Compound & Symmetry & Case & Method & Energy quantum of the softest of the three localised nitrogen vibrations with the host held fixed [meV] & N vibrational energy ħω (middle of three modes, frozen host lattice) [meV] & Energy of the highest of the three local vibrational modes of N in a frozen host lattice [meV] \\
\hline
HfB2 & P6/mmm & interstitial N, most stable site, N next to 2 B & r2SCAN & 28 & 43 & 164 \\
Mo2C & Pbcn & N trapped at a vacancy of Mo, N next to 5 Mo, host C displaced off the lattice sites & r2SCAN & 53 & 68 & 72 \\
hexagonal titanium diboride & P6/mmm & N at an interstitial site, most stable site, N next to 2 B, host B displaced off the lattice sites & r2SCAN & 35 & 48 & 172 \\